crystal; symmetry; system; functional; remark; result
monoclinic Ta2Zn3O8; No. 15; Zr-on-Ta substitution, 1-in-4 replacement; DFT (r2SCAN); -; "cell length a 8.916 Å; unit-cell parameter b 8.451 Å; unit-cell edge length c 9.594 Å; average bond length at the dopant site (6 nearest neighbors) 2.101 Å; volume change per atom 1.420 %"
trigonal AlGaSeS; No. 156; -; HSE06+D3; -; "cell length a 3.668 Å; unit-cell edge length c 8.110 Å; density ρ 3.651 g cm⁻³; average nearest-neighbor distance 2.384 Å; average distance d_avg from Se to the 3 nearest atoms 2.437 Å"
(11-20)-oriented hexagonal PdPtMg4Ge2 surface; No. 187; slab thickness = 4.4 Å; DFT (r2SCAN); -; "average nearest-neighbor distance 2.603 Å; height difference between the highest and lowest nuclei in the film 2.527 Å; shortest nearest-neighbor distance 2.422 Å"
monoclinic SnGe4; No. 8; neutral Ge vacancy (site 6 of 8), 30-atom simulation cell; hybrid DFT (HSE06); -; average DOS within approximately ±0.4 eV of the Fermi level 0.153 states/eV per atom
orthorhombic TiZr2GeO8; No. 44; -; DFT-PBEsol; -; V/N 11 Å³/atom
TiCo; Pnma; (010) surface, 12.2 Å film; DFT-PBEsol; -; workfunction 4.5 eV
trigonal Pb3Se2Te; No. 164; -; DFT (r2SCAN); -; V/N 31 Å³/atom
(100)-oriented tetragonal BiBa2 surface; No. 139; slab thickness = 7.8 Å; DFT-PBEsol; -; average DOS within approximately ±0.2 eV of the Fermi level 0.863 states/eV per atom
orthorhombic Pt5Rh; No. 65; -; r2SCAN+SOC; -; computed bandgap energy 0.0 eV
orthorhombic CoIr6Ru5; No. 71; -; DFT (r2SCAN); -; "average DOS within approximately ±0.4 eV of the Fermi level 0.919 states/eV per atom; spin polarisation of the electronic states near the Fermi level -6.77 %; max. atomic spin moment m_s 1.919 μB"
orthorhombic Sn2Se3Te; No. 31; -; HSE12s; -; computed E_g (direct) 0.290 eV
(10-10)-oriented hexagonal SnCo surface; No. 194; slab thickness = 13.3 Å; DFT (LDA); doubtful: it includes the strain energy of another functional's geometry; surface energy γ 1.5 J/m²
(10-10)-oriented hexagonal SnHgCa surface; No. 186; slab thickness = 8.3 Å; r2SCAN+SOC; -; average DOS within approximately ±0.2 eV of the Fermi level 0.536 states/eV per atom
hexagonal K3Bi; P63/mmc; (0001) surface, 5.4 Å film; hybrid DFT (HSE06); -; valence band maximum below the vacuum level 2.5 eV
(001)-oriented tetragonal Rh3Ti2 surface; No. 139; slab thickness = 7.5 Å; r2SCAN+rVV10; -; average DOS within approximately ±0.2 eV of the Fermi level 0.959 states/eV per atom
cubic perovskite strontium ferrate(IV); -; -; PET-OMat-S (machine-learned potential); -; V/N 12 Å³/atom
(100)-oriented tetragonal RhLaNP surface; No. 129; slab thickness = 3.9 Å; hybrid DFT (HSE06); doubtful: it includes the strain energy of another functional's geometry; surface energy γ 1.2 J/m²
cubic strontium fluorotitanate (SrTiF6); No. 225; (110) slab, slab thickness = 9.1 Å; DFT (r2SCAN); -; computed E_g (direct) 3.592 eV
(11-20)-oriented rhombohedral In5NAs3Sb surface; No. 160; slab thickness = 6.3 Å; DFT (r2SCAN); -; valence band maximum below the vacuum level 5.1 eV
Ta6NbWC4N4; Fmm2; -; PBEsol+DMFT; -; "largest screened d-shell local moment in the paramagnetic phase 0.090 μB; maximum short-time (τ = 0) d-shell moment 1.635 μB; quasiparticle mass enhancement 1.010"
Fe2Co3; -; (0001) film, about 10 Å thick ({111} on the underlying cubic axes), with Ru for the outermost Fe; PBEsol+SOC; -; net spin moment 0.7 μB per atom
orthorhombic calcium hafnium oxide (CaHfO3); No. 74; neutral O vacancy (3-fold site), 30-atom simulation cell; vdW-DF; -; "computed max. energy gap near E_F 2.809 eV; computed E_gap (HOMO-LUMO) 0.692 eV"
cubic MoTa3C4; No. 221; -; PET-MAD-S 1.6 (machine-learned potential); -; "G_H 143.0 GPa; Hill Young's modulus E_H 365.2 GPa; highest Gamma-point phonon wavenumber of the calculated cell 551.3 cm^-1; excess enthalpy over a mechanical mixture of Fm-3m TaC and Fm-3m MoC -0.857 meV atom⁻¹; Poisson's ratio (Voigt–Reuss–Hill average) 0.277; v_L (polycrystal) 5.951 km/s"
tetragonal Ag2MgGeS4; No. 82; -; DFT (LDA); -; average electron effective mass 0.17 mₑ
monoclinic CaH4SeO6; No. 15; -; DFT-PBEsol; -; "E_onset (α = 10 μm⁻¹) 4.902 eV; reflectivity at 589 nm 7.817 %; n at 589 nm 1.776; imaginary part of the refractive index at 589 nm 0.000; n at 193 nm 1.827; imaginary part of the refractive index at 193 nm 0.322"
tetragonal Ni2La2O5; No. 84; -; MACE-MPA-0 (machine-learned potential); -; V/N 14 Å³/atom
orthorhombic Ga5AlHf2; No. 65; -; DFT (LDA); -; computed bandgap energy 0.0 eV
trigonal Al2VTi3N2; No. 156; -; PET-MAD-S 1.6 (machine-learned potential); -; B_0 140 GPa
Ni2MoGe3; Pmc21; -; DFT (r2SCAN); -; V/N 14 Å³/atom
tetragonal Pt5Fe4V; No. 123; -; optB88-vdW; -; "average DOS within approximately ±0.2 eV of the Fermi level 0.719 states/eV per atom; spin polarisation of the electronic states near the Fermi level -19.31 %; max. atomic spin moment m_s 2.901 μB"
FeLiCs2Cl6; -; (110)-oriented film, thickness ≈ 14 Å, Br substituted for the outermost Cl; HISS; -; computed bandgap energy 2.0 eV
Ba3Cu3Si2; R-3m; neutral Si vacancy, 32-atom cell, from the pure elements; vdW-DF-cx; doubtful: it includes the strain energy of another functional's geometry; E_form 2.6 eV